Calculated properties

Al2NP (Pmc21), at 8 GPa; PET-OMAD-S (machine-learned potential); V/N 13.9 Å³ per atom
trigonal BaCaCd$_{2}$Ag$_{2}$ intermetallic (P-3m1); PBEsol; minimum optical phonon frequency ω$_{min}$ at the Γ point (imaginary modes negative) 58.90 1/cm; ρ$_{ab}$ (phonon-limited, 300 K) 18.45 micro-ohm cm; c-axis ρ$_{e}$-ph at 300 K 47.01 micro-ohm cm; total EPC strength λ 0.358; mean free path of electrons at 300 K 7.078 nm
orthorhombic B$_{5}$N$_{2}$P$_{2}$As (Imm2); r²SCAN+D4 (remark: doubtful); average electronic part of the relative permittivity 7.897; zero-frequency electronic refractive index (directional average) 2.810
monoclinic Li$_{3}$Au$_{3}$H$_{4}$F$_{2}$ (Cm); r2SCAN; formation energy -0.91 eV per atom